Simulation summary

HSE06 run on SiOF2 (space group Pnna) finished: calculated band gap = 8.41 eV
r2SCAN+rVV10 run on Na2BiInTe4 (space group P2/m) finished: calculated band gap = 0.31 eV